* Mg3Y3PtCuAl in P3, neutral yttrium vacancy defect (Vac_Y), 27-atom cell, chemical potentials of the pure elements: optB88-vdW (remark: doubtful: it includes the strain energy of another functional's geometry) defect formation enthalpy ΔH_f 2.72 eV
* HfTaSe3Te in P3m1, neutral selenium vacancy defect (Vac_Se) (site 3 of 3), 24-atom cell, chemical potentials of the pure elements: r²SCAN (remark: doubtful: it includes the strain energy of another functional's geometry) defect formation enthalpy ΔH_f 3.54 eV
* TiNbV4 in F-43m, neutral vanadium-on-niobium antisite defect, 24-atom cell, chemical potentials of the pure elements: PET-OMAD-S (machine-learned potential) defect formation enthalpy ΔH_f 0.47 eV
* TaVMo8Si6 in C2, neutral vanadium-on-silicon antisite defect (next to 8 Mo and 2 Si), 32-atom cell, chemical potentials of the pure elements: r²SCAN defect formation enthalpy ΔH_f 1.66 eV
* MgPd6Ag5 in C2/m, neutral silver vacancy defect (Vac_Ag) (site 1 of 3), 36-atom cell, chemical potentials of the pure elements: PBEsol defect formation enthalpy ΔH_f 1.60 eV
* BaMg4Ge2Si in P4/mmm, neutral germanium vacancy defect (Vac_Ge), 32-atom cell, chemical potentials of the pure elements: HSE06 (remark: doubtful: it includes the strain energy of another functional's geometry) defect formation enthalpy ΔH_f 1.94 eV
* Hg2Zn2S3Se in Pm, neutral sulfur vacancy defect (Vac_S) (site 2 of 3), 32-atom cell, chemical potentials of the pure elements: r²SCAN defect formation enthalpy ΔH_f 2.17 eV
* ZrNbCu2Si4 in P4mm, neutral Si-on-Cu antisite, 32-atom cell, from the pure elements: PBEsol defect formation enthalpy ΔH_f 0.87 eV
* WMoSSe2Te in P3m1, neutral selenium-on-tellurium antisite defect (Se_Te) (site 1 of 2), 48-atom cell, chemical potentials of the pure elements: r2SCAN+D3(BJ) defect formation enthalpy ΔH_f -1.04 eV
* AuCuSi in F-43m, neutral gold vacancy defect (Vac_Au), 24-atom cell, chemical potentials of the pure elements: vdW-DF2 (remark: doubtful: it includes the strain energy of another functional's geometry) defect formation enthalpy ΔH_f -1.55 eV
* Ca8AuBi5 in I-4, neutral bismuth vacancy defect (Vac_Bi) (site 1 of 2), 28-atom cell, chemical potentials of the pure elements: r2SCAN+D3(BJ) defect formation enthalpy ΔH_f 3.02 eV
* La2Zn3InAl4 in P-4m2, neutral aluminum-on-lanthanum antisite defect (Al_La), 30-atom cell, chemical potentials of the pure elements: HSE06 (remark: doubtful: it includes the strain energy of another functional's geometry) defect formation enthalpy ΔH_f 3.48 eV
* Fr5PtPoO2 in P4/mmm, neutral oxygen vacancy defect (Vac_O), 36-atom cell, chemical potentials of the pure elements: r²SCAN defect formation enthalpy ΔH_f 3.45 eV
* LaYPd4Al2 in P-6m2, neutral yttrium-on-palladium antisite defect (Y_Pd) (11-fold site), 32-atom cell, chemical potentials of the pure elements: r²SCAN defect formation enthalpy ΔH_f 2.51 eV
* YFe2GeP in I4mm, neutral Ge-on-P antisite, 25-atom cell, from the pure elements: MACE-MPA-0 (machine-learned potential) defect formation enthalpy ΔH_f 1.48 eV
* Co3AlSi5 in P-1, neutral Si-on-Co antisite (next to 1 Al and 7 Si), 36-atom cell, from the pure elements: PBEsol defect formation enthalpy ΔH_f 1.42 eV